Computed values

## amorphous As53Te29.6Se17.4
r2SCAN+D3 results
remark: a learned potential made the glass
E_form: 0.078 eV atom⁻¹

## amorphous SiTaOxNy (Si:Ta = 60:40, O:N = 69:31)
r2SCAN results
remark: a learned potential made the glass
E_form: -2.228 eV atom⁻¹

## amorphous Ge0.21As0.13Se0.66
r2SCAN+D3 results
remark: a learned potential made the glass
E_form: -0.134 eV atom⁻¹

## amorphous Si0.06Sb0.1S0.84
r2SCAN+D3 results
remark: a learned potential made the glass
E_form: -0.104 eV atom⁻¹

## amorphous Si0.81Ta0.12Ti0.07O2.06
r2SCAN results
remark: a learned potential made the glass
E_form: -2.942 eV atom⁻¹

## amorphous Si0.64La0.29Ti0.07O1.855
r2SCAN results
remark: a learned potential made the glass
E_form: -3.169 eV atom⁻¹

## amorphous SiAlYOxNy (Si:Al:Y = 58:24:18, O:N = 94:6)
r2SCAN results
remark: a learned potential made the glass
E_form: -2.991 eV atom⁻¹

## amorphous SiYOxNy (Si:Y = 63:37, O:N = 89:11)
r2SCAN results
remark: a learned potential made the glass
E_form: -3.013 eV atom⁻¹